Task: estimate the r2SCAN+rVV10 result for a 5-atom Mo cluster on bare Si0.5Ge0.5(100), with buckled dimers (p(2×2)) (lowest-energy non-flat-lying structure) (remark: may include a change of the surface itself; an atom lies within the surface).
Answer: shortest Mo-Mo distance in the cluster 2.38 Å, distance to the nearest surface Si atom 2.46 Å, cluster net charge from Bader analysis 1.56 e, total Hirshfeld spin moment of the cluster 1.4 μB and adhesion energy from a single-point free-cluster reference at the supported geometry (positive if bound) 13.42 eV

Q: What does r2SCAN+rVV10 give for 2-atom Mo cluster on α-SiO2(101) (cristobalite) with a surface Cl density of 4.9 nm⁻² (lowest-energy structure lying parallel to the surface)?
A: The shortest Mo-Mo distance in the cluster is 2.01 Å, the distance to the nearest surface Cl atom is 3.02 Å, the cluster net charge from Bader analysis is 0.11 e, the total Hirshfeld spin moment of the cluster is 0.1 μB and the adhesion energy from a single-point free-cluster reference at the supported geometry (positive if bound) is 0.41 eV.

Q: What does DFT-PBEsol give for a 2-atom Mo cluster on bare β-Mo2N(001) (lowest-energy structure lying parallel to the surface)?
A: The shortest Mo-Mo distance in the cluster is 2.33 Å, the distance to the nearest surface N atom is 2.04 Å, the cluster net charge from Bader analysis is 0.18 e, the total Hirshfeld spin moment of the cluster is 0.0 μB and the adhesion energy from a single-point free-cluster reference at the supported geometry (positive if bound) is 7.00 eV.

Task: estimate the r2SCAN+rVV10 result for a 5-atom Mo cluster on TiN(111), with a full layer of O in the places of the next N (lowest heaped or upright form) (remark: an idealized termination).
Answer: shortest Mo-Mo distance in the cluster 2.26 Å, distance to the nearest surface O atom 2.03 Å, cluster net charge from Bader analysis 2.20 e, total Hirshfeld spin moment of the cluster 1.1 μB and adhesion energy from a single-point free-cluster reference at the supported geometry (positive if bound) 6.49 eV

Task: estimate the r2SCAN+rVV10 result for a 5-atom Mo cluster on bare monoclinic HfO2(-111) (lowest heaped or upright form).
Answer: shortest Mo-Mo distance in the cluster 2.25 Å, distance to the nearest surface O atom 2.10 Å, cluster net charge from Bader analysis 0.86 e, total Hirshfeld spin moment of the cluster 0.1 μB and adhesion energy from a single-point free-cluster reference at the supported geometry (positive if bound) 7.74 eV